DFT results

| crystal | space group | case | functional | density of states within about 0.4 eV of the Fermi level [states/eV per atom] |
|---|---|---|---|---|
| VIr | C2/m, No. 12 | - | SG4 | 1.092 |
| Hf3STe5 | P3m1 | Sb substituting for Te (site 5 of 5), 1 in 20 | GAM | 0.259 |
| AuSnSb2 | I-42d, No. 122 | - | HSE06 hybrid DFT | 0.401 |
| cubic perovskite BaMoO3 | Pm-3m, No. 221 | - | DFT (PBEsol) | 0.389 |